{"compound": "SiH3(NMe2) adsorbed on TiN(111), with a full layer of O in the places of the next N", "system": "coverage 1.08 per nm², intact", "method": "rev-vdW-DF2", "remark": "an idealized termination; a bond of the surface opens", "minimum N-Ti distance between adsorbate N and surface Ti [Å]": 2.14}
{"compound": "SiN(CH3)2 adsorbed on Si/Ti-terminated C54-TiSi2(131) (axes a < b < c)", "method": "rev-vdW-DF2", "nearest surface Ti distance from adsorbate N [Å]": 2.20, "shortest bond from adsorbate Si to surface Si [Å]": 2.41, "nearest surface Ti distance from adsorbate Si [Å]": 2.75, "r(C–N) within the adsorbate [Å]": 1.48, "r(N–Si) within the adsorbate [Å]": 1.90}